Calculated properties

Calculations on a surface Al atom (bonded to H and 3 N; 0.1 Å above the adsorbate-free surface's top heavy atom; one of 2 alike) beside reacted Si2H6 (split into H4Si2 (on N) and 2 × H (on Al)) on pristine AlN (10-10) facet (adsorbate coverage of 1.08 per nm²) with r2SCAN ΔSCF on r2SCAN+rVV10 geometries (remark: its lab check passed, but had no case like this; other products may be lower) yield a core-level Al 2p3/2 binding-energy shift (relative to the substrate's own line) of 0.34 eV, an initial-state part of the Al 2p3/2 shift (relative to the substrate's own line) of 0.16 eV and a final-state (screening) part of the Al 2p3/2 shift (relative to the substrate's own line) of 0.18 eV.

Calculations on a surface Al atom (bonded to 5 O; 2.4 Å below the adsorbate-free surface's top heavy atom) beside intact adsorbed ZrCl4 on bare a-Al2O3 (adsorbate coverage of 0.90 per nm²) with PBEsol ΔSCF on r2SCAN+rVV10 geometries (remark: its lab check passed, but had no case like this; one small patch, and a learned potential made the glass; at best metastable, as a reacted form is lower) yield a core-level Al 2p3/2 binding-energy shift (relative to the substrate's own line) of 0.26 eV.

With HSE06 ΔSCF on r2SCAN+rVV10 geometries, we obtain for an Al atom (in CH3Al; bonded to C, and to 3 O of the surface) of the adsorbed product of the step O-H* + O-AlMe2* → (O)2AlMe* + CH4 (earlier: AlMe3 monomer binds at O-H and loses Me as CH4) on non-crystalline Ta2O5 carrying 4.7 OH per nm² of surface (adsorbate coverage of 0.79 per nm²) (remark: not checked against measurements; one small patch, and a learned potential made the glass; the surface is metastable, as it has a lower form; the product may have lower forms) a core-level Al 2p3/2 binding-energy shift (relative to Al bonded to 3 C in gaseous AlMe3) of -0.82 eV.